crystal	symmetry	case	method	remark	result
diffusion of the pair of substitutional Al and a vacancy on Ta sites along the (11-22) twin boundary in WC-type TaN	-	-	DFT (PBEsol)	not checked against measurements	migration barrier E_m, [1-100] direction 2.65 eV; migration barrier E_m, [11-2-3] direction 2.26 eV
HfC (hafnium(IV) carbide)	Fm-3m, #225	Ge diffusion via vacancies, on C's site, paired with a vacancy of C	DFT (r2SCAN)	not checked against measurements; activation energies built on it missed their lab check	E_m (3D) 3.60 eV; peak energy of the highest impurity–vacancy exchange step, measured from the most strongly bound impurity–vacancy pair 3.52 eV
diffusion of the Ni vacancy in bulk Pnma NiSi	-	-	DFT (PBEsol)	the same calculation in r2SCAN missed its lab check	activation barrier for migration 2.02 eV
diffusion of the interstitial N in bulk B20 CoSi	-	-	RPBE	the same calculation in r2SCAN missed its lab check	activation barrier for migration 0.94 eV
diffusion of the Cu vacancy along the coincidence interface of Al-terminated θ-CuAl2(001) with N-terminated WC-type TaN(0001)	-	matched at 3:15 surface cells, rotated by 15°, TaN strained by 0.1% and -3.7%	RPBE	the same calculation in r2SCAN missed its lab check; an idealized interface; may depend on the cell's width	migration barrier E_m, [010] direction 0.80 eV; migration barrier E_m, [-100] direction 0.80 eV; excess migration barrier over bulk for the easiest direction 0.14 eV; migration barrier in the easiest direction minus the bulk's, plus the segregation energy -0.41 eV
c-boron nitride	-	migration of the He interstitial, path: the lowest for long-range travel, charge 0	hybrid DFT (HSE06)	not checked against measurements	migration energy ΔE_m 2.45 eV; migration volume ΔV_m = ∂E_m/∂P 1.5 Å³; slope of migration energy vs. tensile biaxial strain in the (001) plane -59 meV/%; lower limit over orientations of the slope of hopping barrier versus tensile strain, uniaxial loading along [110] -100 meV/%; maximum strain derivative of the migration barrier over orientations, uniaxial stress along [110] (tensile strain positive) 40 meV/%
Ti	P63/mmc	Ni migration by the vacancy mechanism, on Ti's site, paired with a vacancy of Ti	PBEsol on r2SCAN geometries	not checked against measurements; a lower path may be missing	activation energy for migration within the (001) plane 0.80 eV; peak energy of the highest impurity–vacancy exchange step, measured from the most strongly bound impurity–vacancy pair 0.80 eV
MoSi2 (moly disilicide)	I4/mmm, #139	Nb diffusion via vacancies, on Mo's site, paired with a vacancy of Mo	RPBE on r2SCAN geometries	not checked against measurements; a structure wasn't relaxed in its final electronic state; an upper bound; activation energies built on it missed their lab check	activation energy for migration within the (001) plane 5.86 eV; upper bound on the barrier to 3D long-range migration, E_m 8.55 eV; peak energy of the highest impurity–vacancy exchange step, measured from the most strongly bound impurity–vacancy pair 5.24 eV
RhSi (rhodium monosilicide)	Pnma, #62	Os diffusion via vacancies, on Rh's site, paired with a vacancy of Rh, axes b < a < c	DFT (r2SCAN)	not checked against measurements; activation energies built on it missed their lab check	activation energy for migration in the [010] direction 3.32 eV; upper estimate of the hopping barrier for two-dimensional migration within the (001) plane 3.45 eV; upper bound on the barrier to 3D long-range migration, E_m 4.28 eV; peak energy of the highest impurity–vacancy exchange step, measured from the most strongly bound impurity–vacancy pair 3.32 eV
diffusion of the pair of substitutional S and a vacancy on Si sites along the coincidence interface of C54 TiSi2(001) with bcc Ta(110)	-	matched at 6:15 surface cells, rotated by 10.7°, Ta strained by 1.6% and 0.2%, with a the shortest axis and c the longest	DFT (r2SCAN)	this method missed its lab check; an idealized interface	migration barrier E_m, [110] direction 2.92 eV; in-plane diffusion barrier ⊥ [110] 2.92 eV; excess migration barrier over bulk for the easiest direction 2.03 eV; migration barrier in the easiest direction minus the bulk's, plus the segregation energy -0.19 eV
VN (vanadium(III) nitride)	P-6m2, #187	Sn diffusion via vacancies, on V's site, paired with a vacancy of V	DFT (r2SCAN)	not checked against measurements; a structure wasn't relaxed in its final electronic state; activation energies built on it missed their lab check	activation energy for migration within the (001) plane 2.55 eV; upper bound on the barrier to 3D long-range migration, E_m 2.94 eV; peak energy of the highest impurity–vacancy exchange step, measured from the most strongly bound impurity–vacancy pair 1.37 eV
theta-aluminum(III) oxide	-	V_{Al}-mediated Hf_{Al} diffusion, path: the lowest for long-range travel along one line, charge -2	hybrid DFT (HSE06)	not checked against measurements	migration energy ΔE_m 2.47 eV